[r2SCAN meta-GGA] amorphous InGaZnO4 (cooled at 3 K/ps), O atom (bonded to 3 In and 1 Zn; 3.59 Å from the defect) at interstitial H (charge -1; as a hydroxyl; nearest metals Ga at 2.4 Å, Zn at 2.5 Å, Zn at 2.6 Å, In at 2.7 Å and In at 2.8 Å) (remark: such values missed their lab check; a learned potential made the glass; metals trap two of the electrons, and in HSE06 such forms are almost never as stable as charge +1; includes a lasting rearrangement of the glass): nuclear quadrupole coupling constant C_Q of ¹⁷O = 3.98 MHz, electric field gradient asymmetry parameter = 0.12